Simulation summary

* MoN (space group Pnma), dissolved Nb, rich limits set by the pure elements or spontaneous vacancies, ignoring other compounds: optB86b-vdW on r²SCAN geometries (remark: the same calculation in r2SCAN missed its lab check; the perfect host can distort, which makes this less sure; this route is in doubt) equilibrium activation energy for diffusion by the Mo vacancy mechanism, relative to its most stable site (Mo-rich limit) 4.02 eV, Q (V_Mo mechanism, equilibrium, N-rich, from the most stable site) 2.95 eV
* Mo3Si (space group Pm-3n), Cd impurity, rich limits set by the pure elements or spontaneous vacancies, ignoring other compounds: PBEsol on r²SCAN geometries (remark: the same calculation in r2SCAN missed its lab check; this route is in doubt) equilibrium activation energy for diffusion by the Mo vacancy mechanism, relative to its most stable site (Mo-rich limit) 6.36 eV, Q (V_Mo mechanism, equilibrium, Si-rich, from the most stable site) 3.90 eV